Computed values

Vacancy-mediated Rh diffusion in molybdenum monocarbide (space group P-6m2, no. 187) (substituting for Mo, as a complex with a vacant Mo site) was studied in PBEsol on r2SCAN geometries (remark: the same calculation in r2SCAN missed its lab check), where its activation energy of diffusion at a fixed vacancy concentration equals 3.05 eV.
Vacancy-mediated Ca diffusion in molybdenum mononitride (space group Pnma, no. 62) (on the Mo site, paired with a V_Mo, axes b < c < a) was studied in PBEsol on r2SCAN geometries (remark: the same calculation in r2SCAN missed its lab check; the perfect host can distort, which makes this less sure; a structure wasn't relaxed in its final electronic state), where its activation energy of diffusion at a fixed vacancy concentration equals 2.79 eV.
Ir migration by the vacancy mechanism in RuAl (space group Pm-3m) (on Al's site, paired with a vacancy of Al) was studied in RPBE on r2SCAN geometries (remark: the same calculation in r2SCAN missed its lab check; an upper bound; the vacancy wasn't relaxed in its final electronic state), where its activation energy of diffusion at a fixed vacancy concentration equals 2.76 eV.
Vacancy-mediated Os diffusion in tantalum heminitride (space group P-31m, no. 162) (substituting for Ta, as a complex with a vacant Ta site) was studied in optB86b-vdW on r2SCAN geometries (remark: the same calculation in r2SCAN missed its lab check), where its activation energy of diffusion at a fixed vacancy concentration equals 2.74 eV.
Vacancy-mediated Sc diffusion in trinickel silicide (space group Pm-3m, no. 221) (Sc substituting for Ni together with an Ni vacancy as the initial state, whose lowest-energy solute-vacancy complex places Sc on an Si site) was studied in PBEsol on r2SCAN geometries (remark: the same calculation in r2SCAN missed its lab check; an upper bound), where its activation energy of diffusion at a fixed vacancy concentration equals 0.83 eV.
Vacancy-mediated Cd diffusion in platinum dialuminide (space group Fm-3m, no. 225) (substituting for Al, as a complex with a vacant Al site) was studied in PBEsol on r2SCAN geometries (remark: the same calculation in r2SCAN missed its lab check), where its activation energy of diffusion at a fixed vacancy concentration equals 0.79 eV.
Vacancy-mediated Ge diffusion in titanium disilicide (space group Cmcm, no. 63) (Si-site substitution plus Si vacancy, a < c < b cell convention) was studied in DFT (r2SCAN) (remark: this method missed its lab check), where its activation energy of diffusion at a fixed vacancy concentration equals 0.86 eV.
Within PBEsol on r2SCAN geometries, vacancy-mediated Y diffusion in niobium mononitride (space group P-6m2, no. 187) (substituting for Nb, as a complex with a vacant Nb site) (remark: the same calculation in r2SCAN missed its lab check) is found to have an activation energy of diffusion at a fixed vacancy concentration of 2.44 eV.
Vacancy-mediated Bi diffusion in AlTiN2 (space group I4_1/amd, no. 141) (ordered-alloy cell, substitutional defect at N as a complex with a N monovacancy) was studied in DFT (r2SCAN) (remark: this method missed its lab check), where its activation energy of diffusion at a fixed vacancy concentration equals 2.37 eV.
V migration by the vacancy mechanism in Ni2Al3 (space group P-3m1) (on Ni's site, paired with a vacancy of Ni) was studied in optB86b-vdW on r2SCAN geometries (remark: the same calculation in r2SCAN missed its lab check; an upper bound), where its activation energy of diffusion at a fixed vacancy concentration equals 1.60 eV.
Within DFT (r2SCAN), Ge migration by the vacancy mechanism in HfC (space group Fm-3m) (on Hf's site, paired with a vacancy of Hf) (remark: this method missed its lab check) is found to have an activation energy of diffusion at a fixed vacancy concentration of 3.02 eV.
Vacancy-mediated Ru diffusion in AlSc (space group Pm-3m, no. 221) (Ru substituting for Sc together with an Sc vacancy as the initial state, whose lowest-energy solute-vacancy complex places Ru on an Al site) was studied in RPBE on r2SCAN geometries (remark: the same calculation in r2SCAN missed its lab check; the whole cell distorts, so it may depend on the cell's size; may not be converged with the cell's size; an upper bound), where its activation energy of diffusion at a fixed vacancy concentration equals 1.10 eV.
Pt migration by the vacancy mechanism in Nb2N (space group P-31m) (on Nb's site, paired with a vacancy of Nb) was studied in DFT (r2SCAN) (remark: this method missed its lab check), where its activation energy of diffusion at a fixed vacancy concentration equals 2.84 eV.
Within optB86b-vdW on r2SCAN geometries, vacancy-mediated Cd diffusion in niobium disilicide (space group P6_222, no. 180) (substituting for Si, as a complex with a vacant Si site) (remark: the same calculation in r2SCAN missed its lab check) is found to have an activation energy of diffusion at a fixed vacancy concentration of 0.69 eV.
Vacancy-mediated Cu diffusion in AlOs (space group Pm-3m, no. 221) (substituting for Os, as a complex with a vacant Os site) was studied in DFT (r2SCAN) (remark: this method missed its lab check; an upper bound), where its activation energy of diffusion at a fixed vacancy concentration equals 2.82 eV.
Vacancy-mediated Cd diffusion in divanadium nitride (space group P-31m, no. 162) (substituting for V, as a complex with a vacant V site) was studied in PBEsol on r2SCAN geometries (remark: the same calculation in r2SCAN missed its lab check), where its activation energy of diffusion at a fixed vacancy concentration equals 2.39 eV.